Computed values

compound, symmetry, case, method, result
lithium vanadium niobium oxide Li2VNbO6, No. 148, -, r²SCAN, volume 10 Å3/atom
sodium arsenide NaAs, No. 123, -, GGA-PBEsol, crystallographic density D_x 4.139 g cm⁻³; ⟨d_NN⟩ 2.950 Å; lattice parameter a 2.950 Å; c-axis lattice parameter 4.515 Å; average of the 12 shortest interatomic distances from the As site 3.032 Å
TaCoTi, P3m1, on the lattice of TaCoMo, GGA-PBE, ⟨d_NN⟩ 2.673 Å; average of the 8 shortest interatomic distances from the Ti site 2.720 Å
intermetallic CuIn, No. 156, -, GGA-PBEsol, crystallographic density D_x 8.254 g cm⁻³; ⟨d_NN⟩ 2.590 Å; lattice parameter a 3.109 Å; c-axis lattice parameter 8.575 Å; average of the 12 shortest interatomic distances from the Cu site 2.849 Å
ordered NiGe0.5Si0.5, No. 31, "uniaxial strain ∥ [100]: +2%, transverse dimensions constant", GGA-PBE, density of states N(E) averaged over approximately E_F ± 0.2 eV 0.285 states/eV per atom; energy relative to the unstrained structure 3.258 meV/atom; σ_uniaxial (tensile > 0) 3.943 GPa
indium gallium antimonide In2GaSb3, No. 156, -, r²SCAN, crystallographic density D_x 5.551 g cm⁻³; ⟨d_NN⟩ 2.754 Å; lattice parameter a 4.541 Å; c-axis lattice parameter 22.27 Å; average of the 4 shortest interatomic distances from the Sb site 2.783 Å
Sc2GeSiO7, No. 8, biaxially strained by +1.5% in the (001) plane, MACE-MPA-0+D3(BJ) (machine-learned potential), volume 12 Å3/atom
HfNbN2, P-6m2, -, GGA-PBE, Debye temperature from elastic constants 580.1 K
ordered CdS0.5Se0.5, No. 160, +1.5% biaxial (0001) strain at constant perpendicular cell length, Stillinger-Weber (force field), lowest zone-center optical phonon frequency (negative if imaginary) 83.73 1/cm
copper chloride Cu2Cl3, No. 167, -, PBE+D3(BJ), density of states N(E) averaged over approximately E_F ± 0.2 eV 0.575 states/eV per atom; spin polarisation in the vicinity of the Fermi level -99.50 %; maximum atom-resolved spin moment 0.311 Bohr magnetons
SrY, Cmmm, -, PBEsol+U, volume 38 Å3/atom
Li2AgCd, F-43m, -, PBEsol+D3(BJ), lowest zone-center optical phonon frequency (negative if imaginary) 145.0 1/cm